DFT results

At the revPBE0 level, a substitutional vanadium impurity at the niobium site in fergusonite lutetium orthoniobate in C2/c, No. 15 (substitution level 1/4) shows a computed widest gap near the Fermi level of 5.163 eV and a computed gap between filled and empty levels of 5.163 eV. According to PET-OMat-S (machine-learned potential), the (010) face of SmOF (samarium oxide fluoride) in Pnma, No. 62 (3.7 Å slab) has a surface energy of 0.73 J/m2. According to HSE06, Au<sub>Mg</sub> in ordered Cs<sub>0.5</sub>Rb<sub>0.5</sub>MgBi in P4mm, No. 99 (substitution level 1/8) has a computed widest gap near the Fermi level of 0.542 eV and a computed gap between filled and empty levels of 0.000 eV. At the HISS level, In<sub>Ta</sub> (7-fold site) in Ta<sub>3</sub>B<sub>4</sub> in Immm, No. 71 (In doping level: 16.7%) shows a density of states within about 0.4 eV of the Fermi level of 0.172 states/eV per atom. At the r²SCAN level, ScRh6Ga5 in C2/m shows a density of states within about 0.4 eV of the Fermi level of 0.355 states/eV per atom. At the GGA-PBEsol level, ordered PuAs<sub>0.75</sub>P<sub>0.25</sub> in Pm-3m, No. 221 shows a density of states within about 0.4 eV of the Fermi level of 3.029 states/eV per atom, a spin polarisation near the Fermi level of 96.52 % and a largest spin moment on one atom of 4.628 μB. At the r²SCAN+D3(BJ)-ATM level, the (010) surface of CaLa2ZrO6 in P21/c (12.0 Å film) shows an ionization potential of 5.56 eV. According to r²SCAN, the (100) face of Rb<sub>4</sub>GaI<sub>5</sub> in I4, No. 79 (5.6 Å slab) has a mean distance to the nearest neighbour of 3.386 Å, a distance between the film's outermost nuclei of 5.273 Å and a shortest distance between two atoms of 2.806 Å.